Formula, Theory, Remark, Interfacial work of separation [J/m2]
Pnma Ni₂Si(100) grown on Fm-3m CsH(100), r2SCAN+rVV10, this method failed a lab check: work of separation, 1.15